Computed values

HSE06 gives an O vacancy with 2 N in place of 2 O beside it near the interface of orthorhombic Hf0.5Zr0.5O2(100) on amorphous Al2O3 (0.0 Å into the amorphous Al2O3 from interface 1) (remark: one site in one model; involves a charge at which two N have bonded as N2 or its anion; the defect moves or rebonds away from this site; a nearby site is lower; a lower state of another sort isn't counted; includes a wider rearrangement of the stack; its depth differs with its charge; this method missed its lab check) a CTL (+6/+4) relative to the o-Hf0.5Zr0.5O2 VBM of 2.33 eV.
HSE06 gives an O-vacancy defect near the Hf0.5Zr0.5O2(100) (orthorhombic)/SiO2 (amorphous) interface (0.7 Å into the orthorhombic Hf0.5Zr0.5O2 from interface 1) (remark: one site in one model; a metastable level; the defect moves or rebonds away from this site; this method missed its lab check) a CTL (+2/+1) relative to the o-Hf0.5Zr0.5O2 VBM of 4.93 eV.